DFT results

| compound | space group | system | theory | result |
|---|---|---|---|---|
| ordered HgSi₀.₂₅Ge₀.₇₅ | R3m, rhombohedral | in the unit cell of Sn₄SiGe₃ | HSE06 | density of states within about 0.2 eV of the Fermi level 0.287 states/eV per atom |
| CuNiRu | I4mm, tetragonal | - | TM | formation energy 0.18 eV/atom |
| TaMoAs2 | Imm2 | - | LDA (VWN) | density of states within about 0.2 eV of the Fermi level 0.371 states/eV per atom; mean Fermi velocity 4.542 10⁵ m/s |
| ZnPdBaAs₂ | I-4m2, tetragonal | - | SevenNet-l3i5 (machine-learned potential) | formation energy -0.70 eV/atom |
| Ni₂Co₂FeMn₃ | C222, orthorhombic | - | MEAM (force field) | bulk modulus 171 GPa |
| WNb5 | C2/m | - | PET-OMat-S (machine-learned potential) | shear modulus (Hill average) 18.71 GPa; Young's modulus (Hill average) 54.32 GPa; Poisson's ratio (Hill average) 0.451; longitudinal speed of sound in a polycrystal 4.578 km/s; transverse speed of sound in a polycrystal 1.365 km/s; elastic Debye temperature 177.2 K |
| La2AlGa | Amm2 | - | r2SCAN | lowest optical phonon at the zone centre (negative if imaginary) 70.90 cm⁻¹ |
| HfCoCuSi2 | I-4m2 | - | r2SCAN | formation energy -0.52 eV/atom |
| Ca₃BN₃ | P4/mmm, tetragonal | - | MS0 | formation energy -1.14 eV/atom |
| Zn₄SiGeO₈ | F-43m, cubic | - | rigid-ion Morse (force field) | volume 9.7 Å³/atom |
| PbNi₅ | R32, rhombohedral | in the unit cell of Pd₅Pb | r2SCAN | density of states within about 0.2 eV of the Fermi level 1.156 states/eV per atom; spin polarisation near the Fermi level -61.76 %; largest spin moment on one atom 0.779 μB |
| CuGePTe | R3m, rhombohedral | - | r²SCAN+SOC | volume 23.1 Å³/atom |